Simulation summary

Formula, Symmetry, Method, Remark, Enthalpy of formation [eV/atom], experiment
CaYPt2, P4/mmm, MS-PBEl, doubtful: it includes the strain energy of another functional's geometry, -1.00, -
tetragonal AlAg2, P4/nmm, PET-OMAD-S (machine-learned potential), -, -0.03, -
tetragonal NbInO4, I41/a, PBEsol, -, -2.29, -
Hf2PtGe2, C2/m, r2SCAN+SOC, doubtful: it includes the strain energy of another functional's geometry, -0.80, -
tetragonal FeTaZr2, P4mm, PBEsol, -, -0.06, -
orthorhombic V3TiS8, Immm, HSE06, doubtful: it includes the strain energy of another functional's geometry, -0.89, -
trigonal Ag3AuPt2, P-3m1, PBEsol, -, -0.05, -
orthorhombic Ta4VTiHf2Ge4, Amm2, HSE06, -, -0.50, -
In5P3Sb2, C2, r2SCAN+D3(BJ), doubtful: it includes the strain energy of another functional's geometry, -0.28, -
tetragonal CuMoZr2, P4/mmm, PBEsol, -, -0.11, -
YScIn2N4, P4mm, LDA, doubtful: it includes the strain energy of another functional's geometry, -1.11, -
tetragonal RuSrP, P4/nmm, r²SCAN, -, -0.96, -
hexagonal AlIrLa, P-62m, PBEsol, -, -0.78, -
InGa3P2Sb2, C2, MS2, doubtful: it includes the strain energy of another functional's geometry, -0.21, -
CsScS2, P63/mmc, SOGGA, doubtful: it includes the strain energy of another functional's geometry, -1.71, -
tetragonal Tl2SeBr6, I4/m, HSE06, -, -0.55, -
monoclinic Zn2AuLa8, C2/m, r²SCAN, -, -0.28, -
tetragonal HgCuAgSiS4, I-4, LDA, doubtful: it includes the strain energy of another functional's geometry, -0.48, -
triclinic Be4Si3GeP2Sb2As4, P1, r²SCAN, -, -0.18, -
hexagonal SnRhU, P-62m, PBEsol, -, -0.38, -
CaIn2O4, Cmcm, SevenNet-0 (machine-learned potential), -, -2.02, -
alpha-PbO2, -, r²SCAN, -, -0.97, "formation enthalpy = -265.95 kJ/mol, or -0.9188 eV/atom (α (columbite type))"
Sc4Ir2Rh, R-3m, r²SCAN, -, -1.02, -
Ga3NAsSb, Imm2, MS-PBEl, doubtful: it includes the strain energy of another functional's geometry, 0.06, -
Ce2GdMn6Si6, Fmmm, SevenNet-0 (machine-learned potential), -, -0.62, -
tetragonal NiIr4Y5, P4/mmm, BEEF-vdW, doubtful: it includes the strain energy of another functional's geometry, -0.76, -
orthorhombic Cd2BeTe3, Cmc21, HSE06, -, -0.54, -
triclinic MoVW2S2Te5Se, P1, rev-vdW-DF2, -, -0.39, -
tetragonal AlZnZr2, I4/mmm, HSE06, doubtful: it includes the strain energy of another functional's geometry, -0.37, -
CaRuO3, Cmcm, PBEsol, -, -1.88, -
monoclinic Mg4Ba2Te5S, C2, PET-OMat-S (machine-learned potential), -, -1.18, -
monoclinic W2Ta, C2/m, optPBE-vdW, doubtful: it includes the strain energy of another functional's geometry, -0.09, -